Simulation summary

r²SCAN+rVV10 gives a 2D sheet of CoTeMoO₆ a maximum spin magnetic moment on a single atom of 2.644 μ_B. PBEsol gives the PtRu (11-20) surface (space group R-3m, rhombohedral) (thickness t = 5.4 Å) a work function φ of 5.0 eV. BEEF-vdW predicts that a 2D sheet of MnCaCl₄ (space group P2/m, monoclinic) (1 monolayer) has a theoretical band gap of 2.3 eV. r²SCAN predicts that BiInAu (space group P6₃mc, hexagonal) has a mean atomic volume of 27 Å³ per atom.